Simulation summary

crystal & system & method & remark & result \\
\hline
a-Si$_3$N$_4$ with an areal density of 4.3 per nm² for NH$_2$ and 4.3 per nm² for NH & reaction nPrCOOH → C4H7O2* + H* (by O-H scission, opening one of the surface's Si-N bonds; nPrCOOH = butanoic acid), 1.16 nm² of surface per supercell & HSE06-D3(BJ)//r2SCAN+rVV10 & r2SCAN+rVV10 missed its lab check on barriers; its edge-sharing tetrahedra may be unusually reactive; one patch of a glass that a learned potential made; the slab has a lower form & activation barrier (from the adsorbed state) 0.50 eV; transition-state energy (relative to the separated reactants) -0.69 eV \\
Si(100) (2×1) reconstructed surface with every dimer atom capped by one H & reaction Si-H* + RuCpEt(CO)2 → Si-Et* + RuH(C5H5)(CO)2 (RuCpEt(CO)2 = dicarbonyl(cyclopentadienyl)(ethyl)ruthenium), 1.18 nm² of surface per supercell & optB88-vdW//r2SCAN+rVV10 & r2SCAN+rVV10 missed its lab check on barriers; a lower path may exist & activation barrier (from the adsorbed state) 2.05 eV; transition-state energy (relative to the separated reactants) 1.37 eV \\
otherwise clean Si(001)-2×1, with one P atom in the nearest like top site that isn't bonded to the site & reaction GeH3* → GeH2* + H* (decomposition of an adsorbed fragment; the group's H moves to a surface Si atom that is three or more bonds from its site, and its Ge atom bonds to a surface P atom that is two bonds from its site) at the two atoms of one dimer (Si-GeH3 and Si-H), 2.36 nm² cell & rev-vdW-DF2//r2SCAN+rVV10 & r2SCAN+rVV10 missed its lab check on barriers; a bare dimer is flat rather than buckled in some state; a spin crossing wasn't calculated; a structure isn't fully relaxed; its electronic state is in doubt & activation barrier 0.72 eV; reverse barrier 0.93 eV \\
Si0.5Ge0.5(100)-(2×1), with one H on each dimer atom & etch step (*Ge)2Ge(OH)2 + H2O(g) → (*Ge)Ge(OH)3 + *GeH (H2O breaking the Ge-Ge back bond; once the site has reacted with 1 H2O), 1.22 nm² cell & r2SCAN+rVV10 & this method missed its lab check on barriers; one random arrangement of the alloy & activation barrier (from the adsorbed state) 1.55 eV; transition-state energy (relative to the separated reactants) 1.05 eV; reverse barrier 0.90 eV \\
pristine Cu(111) & reaction tBuCOOH → O2CtBu* + H* (by O-H scission; tBuCOOH = pivalic acid), 0.88 nm² of surface per supercell & RPBE//r2SCAN+rVV10 & r2SCAN+rVV10 missed its lab check on barriers & activation barrier (from the adsorbed state) 0.96 eV; transition-state energy (relative to the separated reactants) 1.23 eV \\
α-quartz SiO$_2$(0001) with 9.7 geminal OH groups per nm² & etch step (*O)2Si(OH)2 + HF(g) + NH3(g) → (*O)SiF(OH)2 + *OH + NH3(g) (HF breaking the Si-O back bond, with NH3 as the proton's relay), periodic surface cell, 1.44 nm² in area & r2SCAN+rVV10 & this method missed its lab check on barriers; a lower path may exist & activation barrier (from the adsorbed state) 1.26 eV; transition-state energy (relative to the separated reactants) 0.01 eV; reverse barrier (from an intermediate) 0.71 eV \\
bare Mo(110) & reaction HCOOH → CHO2* + H* (by C-H scission), 1.12 nm² cell & rev-vdW-DF2//r2SCAN+rVV10 & r2SCAN+rVV10 missed its lab check on barriers & activation barrier (from the adsorbed state) 0.41 eV; transition-state energy (relative to the separated reactants) -1.28 eV \\
4H-polytype SiC, (000$\bar{1}$) surface with bilayer steps, remaining dangling bonds terminated by H & reaction Cl* + H* → HCl(g) (recombinative desorption) at an atom of a step's edge and a top atom bonded to it (Si-Cl and C-H), slab model with a 2.62 nm² lateral cell & r2SCAN+rVV10 & this method missed its lab check on barriers; the saddle may be that of another motion & activation barrier 3.70 eV; reverse barrier (from the adsorbed products) 0.10 eV; overall barrier (largest rise from any state to a later one, desorption included) 3.96 eV \\
pristine TiN(100) & reaction Mo(NMe2)4 → C8H23MoN4* + H* (by C-H scission, on the surface's metal atoms; Mo(NMe2)4 = tetrakis(dimethylamido)molybdenum) at a full inhibitor layer of acetic acid (bound by AcOH → C2H3O2* + ½ H2; 5.6 per nm²), 1.78 nm² of surface per supercell & r2SCAN+rVV10 & not checked against measurements; from a constrained structure, not a true saddle; its electronic state is in doubt & activation barrier (from the adsorbed state) 3.37 eV \\
bare W(110) & reaction Ru(dmbd)(CO)3 → C9H9O3Ru* + H* (by C-H scission; Ru(dmbd)(CO)3 = tricarbonyl(2,3-dimethylbutadiene)ruthenium), 1.13 nm² cell & optB88-vdW//r2SCAN+rVV10 & r2SCAN+rVV10 missed its lab check on barriers & activation barrier (from the adsorbed state) 0.97 eV; transition-state energy (relative to the separated reactants) -3.77 eV \\
otherwise hydrogen-terminated GaN(0001) surface with one substitutional silicon atom on the nearest same-sublattice top-layer site not bonded to the reaction site & reaction NH2* + H* → NH3(g) (recombinative desorption) at two neighbouring top atoms (Ga-NH2 and Ga-H), θ(H) = 3/4, in-plane cell area 1.05 nm² & rev-vdW-DF2//r2SCAN+rVV10 & r2SCAN+rVV10 missed its lab check on barriers; a higher saddle may lie on the way; the surface rearranged as it relaxed & activation barrier 1.62 eV; reverse barrier (from the adsorbed products) 0.49 eV; overall barrier (largest rise from any state to a later one, desorption included) 2.55 eV \\
otherwise H-terminated Ge(110) & reaction Si3H8(g) → SiH(SiH3)2* + H* (dissociative adsorption) at two bonded surface atoms (bare Ge and bare Ge), slab model with a 1.36 nm² lateral cell & HSE06-D3(BJ)//r2SCAN+rVV10 with a ωB97M-V cluster correction & r2SCAN+rVV10 missed its lab check on barriers & activation barrier (from the adsorbed state) 0.89 eV; transition-state energy (relative to the separated reactants) 0.21 eV; reverse barrier 2.19 eV; overall barrier (largest rise from any state to a later one) 0.89 eV \\
OH-terminated amorphous HfO$_2$ (6.7 OH nm⁻²) & reaction SiMe2(NMe2)2 → SiMe2(NMe2)* + NMe2* (SiMe2(NMe2)2 = bis(dimethylamino)dimethylsilane), 1.19 nm² of surface per supercell & optB88-vdW//r2SCAN+rVV10 & r2SCAN+rVV10 missed its lab check on barriers; one patch of a glass that a learned potential made & activation barrier (from the adsorbed state) 1.36 eV; transition-state energy (relative to the separated reactants) 0.09 eV \\
bare m-ZrO$_2$($\bar{1}$11) surface & ligand transfer O* + Hacnac → O-H* + acnac* (acnac = 4-iminopent-2-en-2-olate), which hands acnac to a top Zr atom (originally bonded to 6 O), periodic surface cell, 1.33 nm² in area & r2SCAN+rVV10 & not checked against measurements; the barrier may be largely the molecule's release from another site & activation barrier (from the adsorbed state) 0.41 eV; transition-state energy (relative to the separated reactants) -1.68 eV; reverse barrier 0.41 eV \\
H-covered GaN(0001) with a 2×2 N-adatom reconstruction & reaction GaCl3(g) + H* → GaCl2* + HCl(g) (exchange with a surface group; the molecule's Cl atom bonds to the surface group's H atom, and the rest of the molecule stays on the surface) at a surface N adatom, slab model with a 1.05 nm² lateral cell & ωB97M-V//r2SCAN+rVV10 & not checked against measurements; the saddle may be that of another motion & activation barrier (from the adsorbed state) 3.39 eV; transition-state energy (relative to the separated reactants) -0.10 eV; reverse barrier (from the adsorbed products) -0.03 eV; overall barrier (largest rise from any state to a later one, desorption included) 3.85 eV \\
bare bixbyite In2O3(111) & ligand transfer O* + NbF5 → O-NbF4* + F*, which hands F to a top In atom (originally bonded to 5 O), 1.78 nm² cell & rev-vdW-DF2//r2SCAN+rVV10 & not checked against measurements; a higher saddle may lie on the way & activation barrier (from the adsorbed state) 1.01 eV; transition-state energy (relative to the separated reactants) -0.98 eV; reverse barrier 0.58 eV \\
clean Si(001)-(2×1) surface with a nearby Sn atom in the nearest equivalent top site without a bond to the reaction site & reaction SiH3CH3(g) → SiH2CH3* + H* (dissociative adsorption) at the two atoms of one dimer (bare Si and bare Si), slab model with a 2.36 nm² lateral cell & rev-vdW-DF2//r2SCAN+rVV10 & r2SCAN+rVV10 missed its lab check on barriers & activation barrier (from the adsorbed state) 0.44 eV; transition-state energy (relative to the separated reactants) -0.14 eV; reverse barrier 1.93 eV \\
pristine Ru(0001) & reaction C4H7O2* → C4H7O* + O* at a full inhibitor layer of butanoic acid (bound by nPrCOOH → C4H7O2* + ½ H2; 6.3 per nm²), 1.57 nm² of surface per supercell & optB88-vdW//r2SCAN+rVV10 & r2SCAN+rVV10 missed its lab check on layers' densities and losses & activation barrier 1.43 eV \\
clean C54-TiSi$_2$(001) surface & reaction HfI4 → HfI3* + I*, 1.57 nm² of surface per supercell & rev-vdW-DF2//r2SCAN+rVV10 & r2SCAN+rVV10 missed its lab check on barriers; other bonds change too; the saddle may be that of another motion; the slab has a lower form & activation barrier (from the adsorbed state) 0.47 eV; transition-state energy (relative to the separated reactants) -4.15 eV \\
OH-terminated amorphous Al$_2$O$_3$ (7.2 OH nm⁻²) & reaction O-H* + MoCp2H2 → O-MoH(C5H5)2* + H2 (MoCp2H2 = bis(cyclopentadienyl)dihydridomolybdenum), 1.11 nm² of surface per supercell & HSE06-D3(BJ)//r2SCAN+rVV10 & r2SCAN+rVV10 missed its lab check on barriers; one patch of a glass that a learned potential made; the slab has a lower form & activation barrier (from the adsorbed state) 2.77 eV; transition-state energy (relative to the separated reactants) 1.53 eV \\
otherwise clean Ge$_{0.875}$Sn$_{0.125}$(001)-(2×1) strained to the Ge lattice constant (−1.9%) & reaction Cl* + H* → HCl(g) (recombinative desorption) at the two atoms of one dimer (Ge-Cl and Ge-H), slab model with a 2.56 nm² lateral cell & RPBE//r2SCAN+rVV10 & r2SCAN+rVV10 missed its lab check on barriers; one random arrangement of the alloy & activation barrier 1.40 eV; reverse barrier (from the adsorbed products) 0.12 eV; overall barrier (largest rise from any state to a later one, desorption included) 1.40 eV \\
amorphous Ta$_2$O$_5$ with a surface OH concentration of 4.7 per nm² & reaction O-H* + Zr(NMe2)4 → O-Zr(NMe2)3* + HNMe2 (first ligand exchange), slab model with a 1.27 nm² lateral cell & RPBE//r2SCAN+rVV10 & r2SCAN+rVV10 missed its lab check on barriers; a barrierless path may exist; a lower path may exist; one patch of a glass that a learned potential made & activation barrier (from the adsorbed state) 0.14 eV; transition-state energy (relative to the separated reactants) 0.47 eV; reverse barrier (from the adsorbed products) 0.55 eV \\